First-principles data

formula, symmetry, case, theory, remark, result
Sc3AsTe, P21/m, "(010) surface, 3.9 Å film", r2SCAN+rVV10, -, DOS within ~0.2 eV of E_F 0.975 states/eV per atom
Cu4YAs2(1 0 0) slab, P4_2/mnm, thickness t = 3.7 Å, PBEsol, -, DOS within ~0.2 eV of E_F 0.450 states/eV per atom
NiCo5Fe6(10-10) slab, P-3m1, thickness t = 3.4 Å, r2SCAN, doubtful, DOS within ~0.2 eV of E_F 0.578 states/eV per atom; degree of spin polarisation around E_F -54.35 %
ZnRu3Si2(1 1 0) slab, P4/mmm, thickness t = 8.2 Å, r2SCAN, -, DOS within ~0.2 eV of E_F 0.691 states/eV per atom
MoTi2Sb, P4/mmm, -, LDA, -, DOS within ~0.2 eV of E_F 0.843 states/eV per atom; Fermi-surface average of v_F 2.983 10⁵ m/s
Fe3CoPtNi, P4mm, "(110) surface, 7.5 Å film", PBEsol, -, DOS within ~0.2 eV of E_F 0.957 states/eV per atom; max. atomic spin moment m_s 2.967 Bohr magnetons
Ga2BaGe2(1 0 0) slab, I4/mmm, thickness t = 4.5 Å, PBEsol, -, DOS within ~0.2 eV of E_F 0.247 states/eV per atom
NiCuLaGe2(1 0 0) slab, I-4m2, thickness t = 4.2 Å, WC, doubtful, DOS within ~0.2 eV of E_F 0.769 states/eV per atom
AlCrTaC, -, "slab model of the (10-10) surface, thickness ≈ 8 Å, indices referred to the ordered cell, Ti substituted for the outermost Al", PBEsol, doubtful, DOS within ~0.2 eV of E_F 0.796 states/eV per atom; degree of spin polarisation around E_F -0.74 %; max. atomic spin moment m_s 2.078 Bohr magnetons
InFe2Nb(1 1 0) slab, Fm-3m, thickness t = 8.6 Å, r2SCAN, -, DOS within ~0.2 eV of E_F 0.835 states/eV per atom; degree of spin polarisation around E_F -24.62 %; max. atomic spin moment m_s 2.807 Bohr magnetons
Y3PS2, P-3m1, "(11-20) surface, 7.8 Å film", MS-PBEl, -, DOS within ~0.2 eV of E_F 0.493 states/eV per atom
ScTi2Ga4, I4/mmm, "(101) surface, 8.3 Å film", r2SCAN, -, DOS within ~0.2 eV of E_F 0.876 states/eV per atom
Sn2TaTi3(10-10) slab, P-3m1, thickness t = 16.1 Å, EV93, -, DOS within ~0.2 eV of E_F 0.878 states/eV per atom
Zn4Ag(1 1 0) slab, I4/m, thickness t = 4.3 Å, PBEsol, doubtful, DOS within ~0.2 eV of E_F 0.395 states/eV per atom
hafnium digermanide(0001) slab, P6_222, thickness t = 11.6 Å, PBEsol, doubtful, DOS within ~0.2 eV of E_F 0.489 states/eV per atom
Al5GaCo6(0 1 0) slab, Cmmm, thickness t = 18.0 Å, HSE06, -, DOS within ~0.2 eV of E_F 0.218 states/eV per atom
Ti4C2AsP, P-6m2, "(11-20) surface, 6.3 Å film", r2SCAN, -, DOS within ~0.2 eV of E_F 0.629 states/eV per atom
ordered Zr0.8Ti0.2N(1 1 0) slab, I4/m, thickness t = 5.0 Å, HSE03, -, DOS within ~0.2 eV of E_F 0.390 states/eV per atom
NiMoB2, -, "slab model of the (001) surface, thickness ≈ 13 Å, indices referred to the ordered cell, Pt substituted for the outermost Ni", HSE06, -, DOS within ~0.2 eV of E_F 0.249 states/eV per atom
MoW2, Cmcm, -, vdW-DF2, -, DOS within ~0.2 eV of E_F 0.518 states/eV per atom
Zr6C3O2, C2/m, "(110) surface, 14.1 Å film", PBEsol, -, DOS within ~0.2 eV of E_F 0.466 states/eV per atom
TiNb2Mo3, Cmm2, -, r2SCAN, -, DOS within ~0.2 eV of E_F 0.966 states/eV per atom
Cu8BaP4(1 0 0) slab, P-1, thickness t = 15.1 Å, r2SCAN, -, DOS within ~0.2 eV of E_F 0.317 states/eV per atom
BaSrIn, F-43m, -, LDA, -, DOS within ~0.2 eV of E_F 1.319 states/eV per atom; Fermi-surface average of v_F 2.150 10⁵ m/s
SnAg4Pd(1 0 0) slab, C2/m, thickness t = 8.6 Å, r2SCAN+SOC, -, DOS within ~0.2 eV of E_F 0.231 states/eV per atom
CmO2, Fm-3m, "(111) surface, 9.3 Å film", PBEsol+SOC, doubtful, DOS within ~0.2 eV of E_F 0.622 states/eV per atom
Hf4ZnInC2, P-6m2, "(11-20) surface, 4.9 Å film", r2SCAN, -, DOS within ~0.2 eV of E_F 0.766 states/eV per atom
Sn2Au2Ba(1 0 0) slab, P4/nmm, thickness t = 7.1 Å, PBEsol, doubtful, DOS within ~0.2 eV of E_F 0.727 states/eV per atom
SnLaSe(1 0 0) slab, I4/mmm, thickness t = 8.4 Å, PBEsol, -, DOS within ~0.2 eV of E_F 0.618 states/eV per atom
Rh3Mn2Sb(10-10) slab, P-3m1, thickness t = 3.8 Å, r2SCAN, -, DOS within ~0.2 eV of E_F 0.701 states/eV per atom; degree of spin polarisation around E_F 10.00 %; max. atomic spin moment m_s 4.185 Bohr magnetons
ScInAl, P-6m2, "(11-20) surface, 11.6 Å film", r2SCAN, -, DOS within ~0.2 eV of E_F 0.529 states/eV per atom
VSn2, -, "(0001) film, about 7 Å thick, with Pb for the outermost Sn", HSE06, doubtful, DOS within ~0.2 eV of E_F 0.369 states/eV per atom; degree of spin polarisation around E_F -40.66 %